r2SCAN+rVV10 run on IrNi5Te12 (space group C2/m) finished: average net Bader charge per Ni atom = 0.07 e, average net Bader charge per Ir atom = -0.41 e, average net Bader charge per Te atom = 0.01 e